Calculated properties

Ga$_{4}$Au$_{4}$PdNi$_{3}$Pt$_{4}$ (I4mm); r2SCAN+rVV10 (remark: doubtful: it includes the strain energy of another functional's geometry); mixing enthalpy with respect to P4mm PtPdAuGa and P4mm PtNiAuGa: 11.81 meV per atom
In$_{2}$Sc$_{2}$Y$_{3}$N$_{7}$ (R3m), point defect Ca$_{Y}$ (site 1 of 3), 1-in-9 replacement; HSE06 (remark: doubtful: it includes the strain energy of another functional's geometry); substitutional energy: 3.21 eV
Ga$_{3}$PdSc$_{4}$ (P4/mmm); optB88-vdW; calculated energy band gap: 0.00 eV
In8N5As3 (P3m1); LDA; density of states N(E) averaged over approximately E$_{F}$ ± 0.4 eV: 0.110 states/eV per atom
MgSr$_{3}$P (Pm-3m), neutral point defect Mg$_{Sr}$, supercell of 40 atoms; PBEsol; density of states N(E) averaged over approximately E$_{F}$ ± 0.4 eV: 0.886 states/eV per atom
Zn$_{2}$IrSr (R3m), point defect La$_{Sr}$, 1-in-8 replacement; HSE06 (remark: doubtful); density of states N(E) averaged over approximately E$_{F}$ ± 0.4 eV: 0.377 states/eV per atom
Sn$_{3}$Cu$_{2}$ (0001) surface (P6$_{3}$/mmc), film 18.8 angstroms in thickness; LDA; density of states N(E) averaged over approximately E$_{F}$ ± 0.2 eV: 0.368 states/eV per atom
Sn$_{6}$LaMg (P4/mmm), neutral point defect V$_{La}$, pure-element reservoirs, 32-atom supercell; PBEsol; defect formation enthalpy ΔH$_{f}$: 3.06 eV
Al$_{3}$GaInSb$_{5}$ (P1), point defect Zn$_{Al}$ (site 3 of 3), 1-in-9 replacement; r2SCAN; unit-cell edge length a: 4.398 angstrom; b-axis lattice constant: 6.243 angstrom; cell length c: 11.66 angstrom; mean dopant–neighbour distance over the 4 closest atoms: 2.635 angstrom; change in cell volume per atom: -0.583 %
NbSiC2 (Pmn21); r2SCAN+D3(BJ)-ATM; ΔE$_{f}$: 0.01 eV atom⁻¹
SnAl$_{2}$CdO$_{6}$ (P-3m1), point defect Ag$_{Cd}$, 1-in-4 replacement; LAK (remark: doubtful: it includes the strain energy of another functional's geometry); substitutional energy: 2.94 eV
FeIr4Al3 (P4/mmm), neutral Fe-on-Al antisite (site 3 of 3), 32-atom cell, from the pure elements; PBEsol; defect formation enthalpy ΔH$_{f}$: 2.01 eV
CoNbGe2 (P4/nmm), (100) surface, 5.5 Å film; PBEsol; surface energy: 2.13 J m⁻²
MoNb$_{2}$ZrB$_{4}$ (C2/m); TASK; density of states N(E) averaged over approximately E$_{F}$ ± 0.4 eV: 0.226 states/eV per atom
Au$_{3}$Ca$_{3}$PSb$_{2}$ (P-62m); PBEsol; c$_{44}$: 31.45 GPa; maximum phonon frequency at Γ (simulation cell): 250.6 cm-1; Poisson's ratio from the Hill-averaged bulk and shear moduli: 0.313; polycrystalline longitudinal elastic wave velocity v$_{l}$: 3.710 km/s; aggregate shear-wave velocity V$_{S}$: 1.935 km/s; θ$_{D}$ from elastic constants: 229.9 K
Al$_{2}$GaY (P4/mmm), point defect Tl$_{Al}$, 1-in-16 replacement; PBEsol; substitutional energy: 0.49 eV
Zn$_{2}$HgSe$_{3}$ (010) surface (Cc), film 6.2 angstroms in thickness; HSE03; ionization potential (IP): 5.99 eV
PdBaO$_{3}$ (P6$_{3}$mc); SevenNet-0 (machine-learned potential); polycrystalline shear modulus in the Voigt-Reuss-Hill approximation: 22.76 GPa; VRH-averaged elastic modulus E: 59.42 GPa; c$_{11}$: 101.3 GPa; c$_{12}$: 41.13 GPa; c$_{13}$: 23.22 GPa; c$_{33}$: 84.88 GPa
Sn$_{4}$MnTe$_{5}$ (I4); r2SCAN; magnetic moment: 0.50 Bohr magnetons per atom
ZnPd$_{5}$ (P-62m); HSE06; calculated energy band gap: 0.00 eV
SnCdAsSb (Cc), point defect Ag$_{Cd}$, 1-in-8 replacement; HSE06; substitutional energy: 1.09 eV
HgZn2Te3 (Cm), Bi substituting for Te (site 1 of 6), 1 in 18; SCAN+rVV10 (remark: doubtful: it includes the strain energy of another functional's geometry); substitutional energy: 1.41 eV
Pd$_{2}$Ni$_{2}$ZrHf$_{2}$As$_{4}$ (Fmm2); optB88-vdW (remark: doubtful: it includes the strain energy of another functional's geometry); ΔE$_{f}$: -0.63 eV atom⁻¹
SnPbZn$_{2}$Rb$_{4}$ (Amm2); HSE06; calculated widest DOS gap near the Fermi level E$_{F}$: 0.684 eV; calculated highest occupied to lowest unoccupied eigenvalue gap: 0.684 eV